Computed values

Formula & Space group & System & Method & Remark & Energy of substitution [eV] \\
\hline
Nb2In & I4/mmm & Ta substituting for Nb, 1 in 18 & HSE06 & - & 0.15 \\
InGa5N2As4 & Pm & Se substituting for As (site 3 of 4), 1 in 8 & r²SCAN+rVV10 & doubtful: it includes the strain energy of another functional's geometry & -0.27 \\
Hf$_2$TaNb$_3$N$_6$ & P3m1 & titanium atom occupying a hafnium lattice site (site 1 of 2), 1 of 8 replaced & r²SCAN & doubtful & -0.19 \\
rocksalt gallium telluride & - & cobalt atom occupying a gallium lattice site, 1 of 16 replaced & HSE06 & - & 0.77 \\
SrRh$_6$Ge$_3$Si & P-6m2 & indium atom occupying a silicon lattice site, 1 of 6 replaced & GGA-PBEsol & - & 3.03 \\
double perovskite lanthanum zinc titanate & - & scandium atom occupying a lanthanum lattice site, 1 of 8 replaced & SOGGA11 & doubtful: it includes the strain energy of another functional's geometry & 0.75 \\
2H-indium arsenide & - & silicon atom occupying an indium lattice site, 1 of 18 replaced & r²SCAN & doubtful & 1.34 \\
WAl$_{12}$ & Im-3 & vanadium atom occupying a tungsten lattice site, 1 of 4 replaced & BEEF-vdW & doubtful: it includes the strain energy of another functional's geometry & -0.01 \\
Ba2HfNbO6 & I4/mmm, tetragonal & P_O, 1 out of 18 & r²SCAN & - & 6.21 \\
Sb2Se2Te & R-3m & S substituting for Te, 1 in 7 & optB88-vdW & doubtful: it includes the strain energy of another functional's geometry & -0.35 \\
MgScSe$_2$ & R3m & phosphorus atom occupying a selenium lattice site (site 1 of 2), 1 of 14 replaced & LDA & doubtful: it includes the strain energy of another functional's geometry & 0.65 \\
Fe$_2$Co$_3$Ge & P-3m1 & chromium atom occupying an iron lattice site (site 2 of 3), 1 of 12 replaced & GGA-PBEsol & - & 0.13 \\
NbRhCu$_4$ & F-43m & iron atom occupying a rhodium lattice site, 1 of 4 replaced & r²SCAN & - & 1.61 \\
Ti$_4$NbC$_4$ & I4/m & boron atom occupying a carbon lattice site, 1 of 16 replaced & HSE06 & doubtful: it includes the strain energy of another functional's geometry & 1.13 \\
zinc cyanamide (ZnCN$_2$) & C2 & selenium atom occupying a nitrogen lattice site, 1 of 16 replaced & PET-OMat-S (machine-learned potential) & - & 2.07 \\
BaIn$_2$As$_2$ & P2/m & selenium atom occupying an arsenic lattice site (site 2 of 4), 1 of 16 replaced & r²SCAN+rVV10 & doubtful & -0.18 \\
Mo3Te4 & R-3 & Ag substituting for Mo, 1 in 12 & HSE06 & - & 1.52 \\
TiIr$_3$O$_8$ & R-3 & fluorine atom occupying an oxygen lattice site (next to 3 Ir), 1 of 16 replaced & GGA-PBEsol & - & 0.54 \\
TiPdSi & Pnma & platinum atom occupying a palladium lattice site, 1 of 8 replaced & r²SCAN & - & -0.62 \\
AgGa$_2$Se$_4$ & I-4 & aluminum atom occupying a gallium lattice site (site 1 of 2), 1 of 10 replaced & PET-OMat-S (machine-learned potential) & - & -0.62 \\
MnFeBr4 & R-3m & Te substituting for Br (next to 3 Mn), 1 in 16 & r²SCAN & doubtful: it includes the strain energy of another functional's geometry & 1.93 \\
Ca$_5$Pb$_3$ & P6$_3$/mcm & indium atom occupying a lead lattice site, 1 of 12 replaced & optB88-vdW & doubtful: it includes the strain energy of another functional's geometry & 0.35 \\
Zr$_5$Te$_4$ & I4/m & indium atom occupying a zirconium lattice site (12-fold site), 1 of 15 replaced & optPBE-vdW & doubtful: it includes the strain energy of another functional's geometry & 0.86 \\
MgZn$_6$S$_3$Te$_4$ & Cm & arsenic atom occupying a tellurium lattice site (site 3 of 4), 1 of 12 replaced & MACE-MPA-0 (machine-learned potential) & - & 0.86 \\
BaNb$_4$O$_6$ & P4/mmm & strontium atom occupying a barium lattice site, 1 of 4 replaced & SG4 & doubtful: it includes the strain energy of another functional's geometry & 0.35 \\
NbMo$_4$Pt$_2$Cu & P-4m2 & silver atom occupying a copper lattice site, 1 of 4 replaced & r²SCAN & - & 0.88 \\
LT-TiPtGe & - & gold atom occupying a titanium lattice site, 1 of 8 replaced & GGA-PBEsol & - & 4.03 \\
ZrTiIr & C2/m & yttrium atom occupying a zirconium lattice site, 1 of 12 replaced & r²SCAN+SOC & doubtful: it includes the strain energy of another functional's geometry & 0.49 \\
epsilon-tantalum nitride & P-62m & lutetium atom occupying a tantalum lattice site (6-fold site), 1 of 18 replaced & SevenNet-l3i5 (machine-learned potential) & - & -0.54 \\
MgCd4Hg3S8 & P3m1 & Sb substituting for Hg (site 3 of 3), 1 in 9 & r²SCAN+D3(BJ) & - & 1.61 \\
ZrWO$_4$ & I4$_1$/amd & niobium atom occupying a zirconium lattice site, 1 of 4 replaced & HSE06 & doubtful: it includes the strain energy of another functional's geometry & 3.74 \\
La$_3$Pd$_2$Sn$_4$ & C2/m & lutetium atom occupying a lanthanum lattice site (8-fold site), 1 of 12 replaced & MACE-MPA-0 (machine-learned potential) & - & 0.82 \\